* Sr2ScSbO6 (space group P21/c), W on Sb's site, in the growth that favours it most: r2SCAN with HSE06 band edges (remark: further charges may be stable) defect formation energy at the valence band maximum (q = +1) -3.67 eV, defect formation energy at the valence band maximum (q = 0) 0.46 eV, defect formation energy at the valence band maximum (q = -1) 5.04 eV
* orthorhombic ZnSO4 (space group Pnma, #62), native oxygen interstitial, in the growth that favours it most: r2SCAN with HSE06 band edges (remark: By its imaginary polar vibration the perfect crystal would distort at 0 K, and these numbers are for the undistorted form) defect formation energy at the valence band maximum (q = +2) 0.85 eV
* C15H15NSe2 (space group P-1), P on N's site, in equilibrium with the phases into which the crystal would decompose: r2SCAN+rVV10 with HSE06 band edges defect formation energy at the valence band maximum (q = +2) 3.25 eV
* zinc-blende GeSi (space group F-43m), Ir on Ge's site, in the growth that favours it most: r2SCAN with HSE06 band edges defect formation energy at the valence band maximum (q = -1) 2.77 eV
* Sr7Hf(BO3)6 (space group R-3), Nb on Hf's site, in the growth that favours it most: r2SCAN with HSE06 band edges defect formation energy at the valence band maximum (q = +1) -3.01 eV, defect formation energy at the valence band maximum (q = 0) 0.50 eV, defect formation energy at the valence band maximum (q = -1) 4.92 eV, defect formation energy at the valence band maximum (q = -2) 10.16 eV, defect formation energy at the valence band maximum (q = -3) 17.07 eV
* trigonal CsTa3O12Se2 (space group P-3m1, #164), native oxygen interstitial, in the growth that favours it most: r2SCAN with HSE06 band edges (remark: further charges may be stable) defect formation energy at the valence band maximum (q = -2) 6.51 eV
* trigonal BiI3 (space group P-31m, #162), substitutional gadolinium impurity at the bismuth site, in equilibrium with the phases into which the crystal would decompose: r2SCAN+rVV10 with HSE06 band edges defect formation energy at the valence band maximum (q = 0) 0.04 eV
* trigonal BaSb2O6 (space group P-31m, #162), substitutional tungsten impurity at the antimony site, in the growth that favours it most: r2SCAN with HSE06 band edges defect formation energy at the valence band maximum (q = +1) -2.46 eV, defect formation energy at the valence band maximum (q = 0) 1.30 eV, defect formation energy at the valence band maximum (q = -1) 6.15 eV